First-principles data

formula; symmetry; case; theory; remark; result
InGa3Al2P6; Pmm2, orthorhombic; neutral indium-on-gallium antisite (site 2 of 2), 24-atom cell, from the pure elements; PET-OMat-S (machine-learned potential); -; defect formation energy 0.40 eV
Mg2CdZnO4; P3m1, trigonal; neutral interstitial zinc, 32-atom cell; DFT (PBEsol); -; "calculated largest energy gap near the Fermi level 0.479 eV; calculated energy gap between occupied and unoccupied states 0.479 eV"
Re3Al; Cmcm, orthorhombic; aluminum-site carbon, 1 in 6; WC; doubtful: it includes the strain energy of another functional's geometry; substitution energy E_sub 2.67 eV
TiWNi4 (100); C2/m, monoclinic; 11.7 Å film; DFT (PBE); -; vacuum work function 4.81 eV
CaMg2; P63/mmc; neutral Mg vacancy (6-fold site), 36-atom cell, Mg-rich; DFT-LDA; doubtful: it includes the strain energy of another functional's geometry; defect formation energy 1.07 eV
Pt4AlGa7; P-43m; Zn substituting for Ga (site 2 of 3), 1 in 28; DFT (PBEsol); doubtful; density of states N(E) averaged over approximately EF ± 0.4 eV 0.346 states/eV per atom
Pt5S5Se3Te2; Cm, monoclinic; platinum-site bismuth (next to 1 S, 3 Se and 2 Te), 20% Bi; LAK; -; density of states N(E) averaged over approximately EF ± 0.4 eV 0.225 states/eV per atom
WMo3Ge4Si4; P4mm; neutral W-on-Mo antisite (next to 5 Ge and 5 Si), 24-atom cell; r2SCAN meta-GGA; -; "average outward movement of the atoms coordinating the defect site 0.001 Å; maximum host-atom displacement 0.004 Å"